First-principles data

compound & space group & theory & result \\
\hline
Rb2LaUSe4 & P2/m & r²SCAN+rVV10 shifted to the HSE06 gap & static refractive index n(0) 2.41; refractive index at 589 nm 2.08; long-wavelength Δn 0.379; birefringence (λ = 589 nm) 0.261; direct optical absorption onset E$_{onset}$ at 1 μm⁻¹ 1.18 eV \\
N$_{4}$Pr$_{2}$Pu & Pbam & r²SCAN shifted to the HSE06 gap & static refractive index n(0) 3.01; high-frequency dielectric constant ε$_{∞}$ 9.10; refractive index at 589 nm 3.33; long-wavelength Δn 0.396; birefringence (λ = 589 nm) 0.418; direct optical absorption onset E$_{onset}$ at 1 μm⁻¹ 1.91 eV \\
CuF$_{6}$FrMn & P$\bar{1}$ & r²SCAN+U shifted to the HSE06 gap & static refractive index n(0) 1.60; high-frequency dielectric constant ε$_{∞}$ 2.57; refractive index at 589 nm 1.64; long-wavelength Δn 0.034; birefringence (λ = 589 nm) 0.037; V$_{d}$ 23 \\
Cs$_{6}$I$_{5}$ & C2/m & r²SCAN+rVV10 shifted to the HSE06 gap & static refractive index n(0) 1.98; high-frequency dielectric constant ε$_{∞}$ 3.93; refractive index at 589 nm 1.46; long-wavelength Δn 0.035; birefringence (λ = 589 nm) 0.034; direct optical absorption onset E$_{onset}$ at 1 μm⁻¹ 0.74 eV \\
CoCrCs$_{2}$S$_{4}$ & Fddd & r²SCAN+rVV10 shifted to the HSE06 gap & static refractive index n(0) 2.50; high-frequency dielectric constant ε$_{∞}$ 6.41; refractive index at 589 nm 2.31; long-wavelength Δn 0.875; birefringence (λ = 589 nm) 0.532; direct optical absorption onset E$_{onset}$ at 1 μm⁻¹ 1.17 eV \\
Ca$_{6}$F$_{3}$N$_{2}$O & C2/m & r²SCAN shifted to the HSE06 gap & static refractive index n(0) 2.14; high-frequency dielectric constant ε$_{∞}$ 4.60; refractive index at 589 nm 1.97; long-wavelength Δn 0.197; birefringence (λ = 589 nm) 0.632; direct optical absorption onset E$_{onset}$ at 1 μm⁻¹ 1.56 eV \\
Ra2CaPuO6 & C2/m & r²SCAN shifted to the HSE06 gap & static refractive index n(0) 2.01; high-frequency dielectric constant ε$_{∞}$ 4.03; refractive index at 589 nm 2.06; long-wavelength Δn 0.028; birefringence (λ = 589 nm) 0.040; V$_{d}$ 26 \\
Ca$_{5}$P$_{3}$ & I4/mcm & r²SCAN+rVV10 shifted to the HSE06 gap & static refractive index n(0) 3.04; high-frequency dielectric constant ε$_{∞}$ 9.24; refractive index at 589 nm 3.38; long-wavelength Δn 0.062; birefringence (λ = 589 nm) 0.158; direct optical absorption onset E$_{onset}$ at 1 μm⁻¹ 1.23 eV \\